SevenNet-0 (machine-learned potential) gives the (1 0 0) NiCoFe surface (I4mm) (film thickness 3.7 Å) an E$_{surf}$ of 2.4 J m⁻².